[r2SCAN] Al6P2Sb3As [Cm]: electron effective mass = 0.34 m0